Cs2BaZn2Te4 (C2/m) | HSE06 | calculated direct band gap 2.156 eV
TlAlPAs (Cm), on the lattice of InAlPAs | PBEsol+D3 | calculated direct band gap 0.405 eV